First-principles data

Compound; Space group; System; Functional; Remark; Result
Cd1 O7 Si2 Sn1; C2, monoclinic; indium incorporated on the silicon sublattice, 1 of 6 replaced; LDA; -; "net spin moment of the cell 0.999 μB; largest spin moment on one atom 0.172 μB"
O3-type sodium chromium disulfide; -; neutral vacancy on the chromium sublattice, simulation box of 28 atoms; PBEsol; -; "net spin moment of the cell 15 μB; largest spin moment on one atom 2.445 μB"
WSe2; -; neutral W-on-Se antisite in a sheet, 36-atom cell; PBE; doubtful; net spin moment of the cell 2 μB
H6 Na2 Pt1; Fm-3m, cubic; lead incorporated on the sodium sublattice, 1 of 8 replaced; PBEsol; doubtful; "net spin moment of the cell 0.333 μB; largest spin moment on one atom 0.014 μB"
O4 Si1 Sn1; Cmmm, orthorhombic; bismuth incorporated on the tin sublattice, biaxial ε_∥ = +2% on (001) ≡ {001}_tet, doping level 1/4; r2SCAN; doubtful; "net spin moment of the cell 0.451 μB; largest spin moment on one atom 0.080 μB"
tetragonal scheelite bismuth vanadate; -; hafnium incorporated on the bismuth sublattice, 1 of 4 replaced; r2SCAN+rVV10; -; "net spin moment of the cell 1 μB; largest spin moment on one atom 0.671 μB"
Mo1 O4 W1; P-6m2, hexagonal; hafnium incorporated on the tungsten sublattice, 1 of 4 replaced; PBE0; doubtful; "net spin moment of the cell 0.222 μB; largest spin moment on one atom 0.037 μB"
S3 Sb4 Se1 Te2; -; tin incorporated on the antimony sublattice (site 3 of 4) in a sheet, 1 of 16 replaced; PBE; doubtful; net spin moment of the cell 0.906 μB
Ba2AlTaO6 (barium aluminum tantalate); P4/mmm, tetragonal; tin incorporated on the aluminum sublattice, 1 of 4 replaced; PBE; doubtful; "net spin moment of the cell 0.110 μB; largest spin moment on one atom 0.022 μB"
Al8 Ba1 Sr1; C2/m, monoclinic; neutral vacancy on the aluminum sublattice (site 1 of 3), simulation box of 30 atoms; HSEsol; doubtful; net spin moment of the cell 1 μB
3R-molybdenum ditelluride; R3m, rhombohedral; neutral vacancy on the molybdenum sublattice, simulation box of 36 atoms; r2SCAN+rVV10; -; "net spin moment of the cell 2 μB; largest spin moment on one atom 0.380 μB"
TiO2 (titanium dioxide); P6_222, hexagonal; bromine incorporated on the oxygen sublattice, 5.56% Br-doped; r2SCAN; -; "net spin moment of the cell 1 μB; largest spin moment on one atom 0.331 μB"
CrVO3; R3c; Cd substituting for V, 1 in 8; HSE06; -; "net spin moment of the cell 11 μB; largest spin moment on one atom 2.433 μB"
Cd1 O4 Zn3; P3m1, trigonal; phosphorus incorporated on the oxygen sublattice (site 3 of 8), 1 of 24 replaced; r2SCAN; -; "net spin moment of the cell 1.032 μB; largest spin moment on one atom 0.274 μB"
Sn2GeSi; R3m; neutral Ge vacancy, 28-atom cell; HSE06; -; "net spin moment of the cell 0.000 μB; largest spin moment on one atom 0.193 μB"
β-zirconium nitride iodide; -; neutral vacancy on the nitrogen sublattice, simulation box of 24 atoms; r2SCAN; doubtful; "net spin moment of the cell 0.123 μB; largest spin moment on one atom 0.014 μB"
In1 N3 Sc2; P-3m1, trigonal; zinc incorporated on the indium sublattice, +3% equibiaxial strain in (0001) ∥ cubic {111}, replacing 1 in every 4; LDA; doubtful: the moment doesn't fit the electron count, so bands are partly filled on this k-mesh; "net spin moment of the cell 0.517 μB; largest spin moment on one atom 0.047 μB"
Mg2 N4 Si1 Sn1; I-4, tetragonal; bismuth incorporated on the magnesium sublattice (site 1 of 2), 1 of 8 replaced; BLYP; doubtful; "net spin moment of the cell 0.154 μB; largest spin moment on one atom 0.056 μB"
wurtzite aluminum arsenide; -; neutral vacancy on the aluminum sublattice, simulation box of 72 atoms; r2SCAN+D3(BJ)-ATM; doubtful: the moment doesn't fit the electron count, so bands are partly filled on this k-mesh; "net spin moment of the cell 1.5 μB; largest spin moment on one atom 0.290 μB"
matlockite-type BaFBr; -; tellurium incorporated on the bromine sublattice, 25% Te-doped; PBEsol; -; "net spin moment of the cell 1 μB; largest spin moment on one atom 0.399 μB"
Mo2 Nb1 O8 V1; Pmmm, orthorhombic; bismuth incorporated on the molybdenum sublattice (site 1 of 2), 25% Bi-doped; PBE; doubtful; net spin moment of the cell 6.082 μB
rock-salt PbSe; Fm-3m; Au substituting for Pb, 1 in 16; PBEsol; doubtful; "net spin moment of the cell 0.000 μB; largest spin moment on one atom 0.000 μB"
NaCrO2 (sodium chromite); C2/m, monoclinic; neutral vacancy on the sodium sublattice, simulation box of 32 atoms; PBEsol; doubtful; "net spin moment of the cell 0.048 μB; largest spin moment on one atom 2.211 μB"
Al2 As1 P1; R3m, rhombohedral; neutral vacancy on the phosphorus sublattice, simulation box of 28 atoms; PBE+D3(BJ); -; "net spin moment of the cell 1 μB; largest spin moment on one atom 0.057 μB"